compound; space group; system; theory; volume [Å³/atom]
ordered Hg0.25Zn0.75Te; P3m1; -; r²SCAN; 30.2
AgSiAs; R3m; -; PET-OMat-S (machine-learned potential); 23.8
Ta2Cr2C3; C2/m; under biaxial strain of +3% in the (010) plane; SevenNet-l3i5 (machine-learned potential); 11.3
AuOs2Sc3; P4/mmm; -; HSEsol; 16.8
Nb4Rh4Sn3Sb; P-43m; +1% biaxial strain in the (111) plane; GGA-PBEsol; 19.4
Ni3SnN; Pm-3m; +3% biaxial strain in the (111) plane; HISS; 11.5
ThCr2Si2-type Co2SrSi2; -; -; GGA-PBEsol; 15.9
BiLi2Rb; Pmmn; -; r²SCAN; 31.3